First-principles data

N12 run on PbS2 (space group I4/mcm) (remark: without LO-TO splitting) finished: top optical phonon = 499 cm-1